First-principles data

a-InGaZnO$_{4}$ (cooling rate 270 K/ps), Ga atom (bonded to 4 O; 3.66 Å from the defect) at interstitial H (charge +1; as a hydroxyl; nearest metals Zn at 2.6 Å, In at 2.6 Å, In at 2.7 Å, Ga at 3.4 Å and Ga at 3.4 Å) by HSE06 on r2SCAN geometries (remark: such values missed their lab check; a learned potential made the glass) → quadrupole coupling C_Q of ⁷¹Ga 18.9 MHz